{"compound": "W-Ni-Ru compound WNiRu3", "space_group": "Cm, no. 8", "method": "r2SCAN meta-GGA", "mean density of states in a window of roughly ±0.4 eV centred on E_F [states/eV per atom]": 0.836, "E_mix (ref. WNi4 and WRu4, both I4/m) [meV per atom]": 16.59}
{"compound": "Y3Au2Ga", "space_group": "P4/mmm", "system": "neutral Y interstitial, 24-atom cell", "method": "OFR2", "mean density of states in a window of roughly ±0.4 eV centred on E_F [states/eV per atom]": 0.606}
{"compound": "(1 0 0) Al2InNP2 surface", "space_group": "Imm2, no. 44", "system": "9.4 Å film", "method": "r²SCAN+D4", "calculated bandgap energy [eV]": 1.8}
{"compound": "Hf-Mn-Ir compound Hf2MnIr", "space_group": "Fm-3m, no. 225", "system": "neutral V_Mn, 32-atom cell", "method": "DFT (PBEsol)", "mean density of states in a window of roughly ±0.4 eV centred on E_F [states/eV per atom]": 0.366}
{"compound": "Co-Pt-Ni-Al compound CoPtNiAl", "space_group": "R3m, no. 160", "method": "HSE06 hybrid DFT", "mean density of states in a window of roughly ±0.2 eV centred on E_F [states/eV per atom]": 0.325, "DOS spin polarization near E_F [%]": -21.02, "maximum atom-resolved spin moment [μ_B]": 1.850}
{"compound": "PdZrSb2", "system": "(100) film, about 8 Å thick (on the ordered crystal's own axes), with Bi for the outermost Sb", "method": "DFT-LDA", "E_vac − E_F [eV]": 4.2}
{"compound": "palladium germanide (Pd2Ge)", "space_group": "I4/mmm, no. 139", "system": "Ga_Ge, 1 in 8", "method": "HSE06 hybrid DFT", "substitution energy [eV]": -0.2}
{"compound": "Sr2Zr3O8", "space_group": "C2/m", "method": "HSE06 hybrid DFT", "calculated minimum direct energy gap [eV]": 5.771}
{"compound": "hexagonal sodium phosphide", "space_group": "P6_3/mmc, no. 194", "system": "neutral V_P, 24-atom cell, P-rich", "method": "r²SCAN+D3(BJ)", "remark": "doubtful: it includes the strain energy of another functional's geometry", "ΔE_f [eV]": 3.4}
{"compound": "Hf4Zr3N7", "space_group": "C2/m", "method": "DFT (PBEsol)", "mean density of states in a window of roughly ±0.4 eV centred on E_F [states/eV per atom]": 0.316}
{"compound": "Mn-Co-Ni compound MnCoNi2", "space_group": "I4/mmm, no. 139", "method": "N12", "remark": "doubtful: it includes the strain energy of another functional's geometry", "ΔH_f [eV/atom]": 0.0}
{"compound": "Mo-Ir-Rh compound Mo2IrRh", "space_group": "Pmm2, no. 25", "system": "neutral Rh_Mo (site 1 of 2), 32-atom cell, from the pure elements", "method": "vdW-DF-C09", "remark": "doubtful: it includes the strain energy of another functional's geometry", "ΔE_f [eV]": 0.0}
{"compound": "cubic gadolinia", "method": "DFT (PBEsol)", "maximum atom-resolved spin moment [μ_B]": 6.786}
{"compound": "Ta2CrMn3", "space_group": "R-3m", "method": "r²SCAN+rVV10", "remark": "doubtful", "mean density of states in a window of roughly ±0.4 eV centred on E_F [states/eV per atom]": 0.748, "DOS spin polarization near E_F [%]": 24.89, "maximum atom-resolved spin moment [μ_B]": 2.275}
{"compound": "titanium tantalum boride (Ti2TaB6)", "space_group": "P6/mmm, no. 191", "system": "Ga_B, 1 in 18", "method": "BEEF-vdW", "mean density of states in a window of roughly ±0.4 eV centred on E_F [states/eV per atom]": 0.241}
{"compound": "CoC4N2H4Cl2", "system": "neutral C vacancy in a sheet, 26-atom cell", "method": "r²SCAN+rVV10", "total spin moment m_s of the cell [μ_B]": 6, "maximum atom-resolved spin moment [μ_B]": 2.612}